Simulation summary

We ran r2SCAN on Ca₂PaPuN₄ (P2/m, No. 10) and found that its net spin moment is 0.62 μ_B/atom. We ran r2SCAN on YbCoGe₂ (Cmcm, No. 63) and found that its nearest-neighbour Co–Ge distance is 2.25 Å and its nearest-neighbour Yb–Ge distance is 3.09 Å. When Rb₅As₂Br₂ (Cmce, No. 64) is calculated with r2SCAN+rVV10, the EFG V_zz (As) is -25.5 ×10²¹ V/m², the η_Q(As) is 0.43, the magnitude of C_Q(As) is 192 MHz, the highest As NQR frequency is 98.8 MHz, the EFG V_zz (Br) is 1.47 ×10²¹ V/m² and the η_Q(Br) is 0.38. We ran r2SCAN on FeZr2S4 (Cm) and found that its Fe 3d orbital occupancy per atom is 6.7, its iron 3d band centre (filled states only, valence band top at zero) is -2.68 eV, its Zr 4d orbital occupancy per atom is 2.8, its S 3p orbital occupancy per atom is 4.6 and its sulfur 3p band centre (filled states only, valence band top at zero) is -4.17 eV. We ran r2SCAN+U on Sr₂Cu₃O₄I₂ (I4/mmm, No. 139) and found that its enthalpy of formation is -1.56 eV/atom. We ran HSE06 on La2AgInS5 (Cmc21) and found that its theoretical bandgap is 2.25 eV. We ran r2SCAN on BaIrAl₂ (Cmcm, No. 63) and found that its EFG V_zz (Ba) is -17.3 ×10²¹ V/m², its η_Q(Ba) is 0.62, its magnitude of C_Q(Ba) is 98.5 MHz, its highest Ba NQR frequency is 52.3 MHz, its EFG V_zz (Al) is 4.05 ×10²¹ V/m² and its η_Q(Al) is 0.03. When Ca2Ni3Ga2 (C2/m) is calculated with r2SCAN, the CIELAB lightness is 76, the a* coordinate in CIELAB color space is 3, the CIELAB b* is 7 and the CIELAB chroma is 7. We ran r2SCAN on Cu3Ti-type Cu₃Sn and found that its shortest Cu–Cu bond length is 2.58 Å and its nearest-neighbour Cu–Sn distance is 2.70 Å. When fresnoite-type (NH₄)₂V₃O₈ is calculated with r2SCAN+U+rVV10, the conduction-band effective mass parallel to the ab plane is 7.4 m0 and the electron m* (∥ c) is 27 m0. We ran r2SCAN on NaCa2AsO (P4/mmm) and found that its electron DOS effective mass is 0.32 m0, its CB effective density of states at 300 K is 4.6e+18 cm^-3, its spacing of the two lowest CBs is 1.12 eV, its m_h* is 0.28 m0, its density of states effective mass of holes is 0.44 m0 and its N_v at 300 K is 7.2e+18 cm^-3. We ran r2SCAN on MnFe₂Pd₆ (C2/m, No. 12) and found that its plasma frequency ω_p is 4.72 eV, its rms Fermi velocity ⟨v_F²⟩^(1/2) is 4.58 ×10⁵ m/s, its ρ_0λ product is 14.6 ×10⁻¹⁶ Ω m², its lowest Drude plasma frequency is 4.14 eV, its maximum Drude plasma frequency is 5.28 eV and its ρλ along the most favorable axis is 11.9 ×10⁻¹⁶ Ω m². We ran r2SCAN+rVV10 on C₁₁H₁₆N₂O₂S (P-1, No. 2) and found that its hole mass 20° off the (010) normal is 6.1 m0, its m_h* at 10° from [10−1] is 8.0 m0 and its m_h* at 8° from [1−11] is 35 m0. When α-Bi₂O₂(SeO₃) is calculated with r2SCAN+rVV10, the electron m* (∥ c) is 0.46 m0, the effective mass of electrons along the crystallographic a axis is 1.0 m0 and the electron mass parallel to the b-axis is 2.2 m0. We ran r2SCAN+U on YMnW₂O₈ (P1, No. 1) and found that its stiffness coefficient c11 is 171 GPa, its stiffness coefficient c12 is 58.7 GPa, its stiffness coefficient c13 is 95.0 GPa, its stiffness coefficient c22 is 140 GPa, its stiffness coefficient c23 is 81.0 GPa and its stiffness coefficient c33 is 240 GPa. When La₆Ir₃Au (P2₁/m, No. 11) is calculated with r2SCAN, the stiffness coefficient c44 is 13.1 GPa, the stiffness coefficient c55 is 14.7 GPa, the stiffness coefficient c66 is 20.0 GPa, the stiffness coefficient c15 is 2.0 GPa, the stiffness coefficient c25 is 3.5 GPa and the stiffness coefficient c35 is 13.3 GPa. We ran r2SCAN on Sc₂(SeO₄)₃ (P2₁/c, No. 14) and found that its m*_h,b is 8.4 m0, its m_h* (20° from a*) is 9.7 m0 and its hole effective mass along [10−1] is 45 m0. When VPN₃ (Amm2, No. 38) is calculated with r2SCAN, the percentage of solar radiation absorbed by an opaque slab is 73 %, the visible light transmittance of a 10 nm film is 57 %, the bandwidth of hyperbolic dispersion is 0.05 eV and the average imaginary part of the interband relative permittivity (800–2500 nm) is 2.8. When MgZr₂Cu₂ (P4₂/mnm, No. 136) is calculated with r2SCAN, the enthalpy of formation is -0.15 eV/atom. When ordered Sr₃Sb₀.₅P₁.₅ (P2₁/m, No. 11) is calculated with r2SCAN+rVV10, the stiffness coefficient c46 is 0.0 GPa. We ran r2SCAN on La₂Pd₅Ga₃ (Ibam, No. 72) and found that its ε_1 at 633 nm is -4.3 and its imaginary dielectric function ε_2(633 nm) is 16. We ran r2SCAN on V2CrRu (P4/mmm) and found that its PDOS(E_F) of vanadium 3d orbitals per eV per atom of V is 0.67, its PDOS(E_F) of chromium 3d orbitals per eV per atom of Cr is 0.23 and its PDOS(E_F) of ruthenium 4d orbitals per eV per atom of Ru is 0.25. When LaYSb (I4/mmm, No. 139) is calculated with r2SCAN+rVV10, the volume per atom is 29.3 Å3/atom. We ran r2SCAN+rVV10 on La2Ge2Bi (P4/mbm) and found that its volume-normalised absorption cross-section of a small spherical particle in water over 400–700 nm is 14 μm²/μm³ and its volume-normalised absorption cross-section of a small spherical particle in water over 700–1350 nm is 5.7 μm²/μm³. We ran r2SCAN on filled Ti2Ni-type Zr₄Cu₂O and found that its m(Cu) is 0.04 μ_B. We ran GW (G0W0@r2SCAN) on GeO (Pbcm) and found that its theoretical min. direct gap is 4.09 eV, its quasiparticle renormalization factor Z at the VBM is 0.77, its renormalisation factor Z at the conduction-band minimum is 0.81, its theoretical band-gap energy (incl. SOC) is 3.58 eV and its theoretical SOC-corrected minimum direct gap is 4.08 eV. When TaIrS4 (Pmn21) is calculated with r2SCAN+rVV10, the stiffness coefficient c44 is 4.3 GPa, the stiffness coefficient c55 is 17.7 GPa and the stiffness coefficient c66 is 57.8 GPa. When SrIn5Ga2 (Immm) is calculated with r2SCAN, the nearest-neighbour In–Ga distance is 2.68 Å and the nearest-neighbour Sr–Ga distance is 3.28 Å. When MoFe₄Ir (F-43m, No. 216) is calculated with r2SCAN, the volume per atom is 12.6 Å3/atom. We ran r2SCAN+rVV10 on C₉H₉NO₅S (P-1, No. 2) and found that its magnitude of C_Q(S) is 13.0 MHz and its highest S NQR frequency is 6.52 MHz. We ran r2SCAN on Tb3NiSi2 (Pnma) and found that its total magnetic moment without the 4f contribution is 0.90 μB per formula unit, its magnetisation excluding the 4f contribution is 0.080 T and its spin polarization P at E_F (%, excl. 4f moments) is 22. When Pu₂ClF₄ (R-3m, No. 166) is calculated with r2SCAN+U, the theoretical band-gap energy (incl. SOC) is 0.00 eV.